Calculated properties

With r2SCAN, we obtain for BaMnGe (No. 129) (remark: doubtful: this method may have relaxed the cell to another structure than the given one) a net moment of 0.82 μB/atom.

With PBE, we obtain for the (1 0 0) face of RuCoGeSi (No. 4) (4.6 Å film) a net moment of 0.11 μB/atom.

With LDA, we obtain for α-molybdenum trichloride (No. 12) a net moment of 0.00 μB/atom.

With PBEsol, we obtain for an atomically thin sheet of manganese phosphorus trisulfide (MnPS3) (remark: not the ground state; doubtful) a net moment of 0.98 μB/atom.

Calculations on the (110) surface of MnZn (Pm-3m) (4.2 Å film) with PBE yield a net moment of 1.62 μB/atom.

Calculations on CoPtNi (No. 44) with PBE yield a net moment of 0.97 μB/atom.

Calculations on FeNiCu (P3m1) with PBEsol yield a net moment of 1.01 μB/atom.

Calculations on the (10-10) surface of CrFeTe2 (P-3m1) (10.4 Å film) with PBE yield a net moment of 1.15 μB/atom.

Calculations on the (0001) surface of Fe2Ni (P-3m1) (12.1 Å film) with PBEsol yield a net moment of 2.03 μB/atom.

Calculations on the (110) surface of CoNi2Cu (Pmm2) (8.0 Å film) with PBEsol yield a net moment of 0.72 μB/atom.

With PBE, we obtain for the (1 0 0) face of CaMnSi (No. 129) (3.9 Å film) a net moment of 1.10 μB/atom.

With r²SCAN+rVV10, we obtain for LiFe6Ge4 (No. 166) a net moment of 1.22 μB/atom.

With revPBE, we obtain for the (10-10) face of PdNi2 (No. 164) (11.4 Å film) a net moment of 0.59 μB/atom.

With PBEsol, we obtain for the (1 0 0) face of Mn2CuSn (No. 40) (4.3 Å film) a net moment of 1.74 μB/atom.

With LDA, we obtain for the (0 0 1) face of CoCu2 (No. 139) (11.0 Å film) a net moment of 0.49 μB/atom.

Calculations on Al2Fe2Co (C2/m) with PBEsol yield a net moment of 1.15 μB/atom.

Calculations on the (001) surface of Co (Fm-3m) (5.2 Å film) with PBEsol yield a net moment of 1.78 μB/atom.

With LDA, we obtain for NiCr2Se4 (No. 227) (remark: doubtful) a net moment of 0.63 μB/atom.

With LDA, we obtain for H4FeMnO4 (No. 10) (remark: not the ground state) a net moment of 0.90 μB/atom.

In the lab, MnAlGe (P4/nmm) shows a saturation moment per atom of 0.567 μB (Cu2Sb type). With PBEsol, we obtain for Cu2Sb-type MnAlGe (P4/nmm) a net moment of 0.58 μB/atom.

With WC, we obtain for a (100) film of CoAl (about 8 Å thick (on the ordered crystal's own axes), with Si for the outermost Al) a net moment of 0.32 μB/atom.

Calculations on the (111) surface of Ni3Ga (Pm-3m) (8.1 Å film) with PBE yield a net moment of 0.21 μB/atom.

Calculations on an atomically thin sheet of tetragonal iron telluride (1 layer) with LDA yield a net moment of 0.92 μB/atom.

Calculations on the (0 0 1) face of cubic V4GaS8 (4.8 Å film) with r2SCAN yield a net moment of 0.38 μB/atom.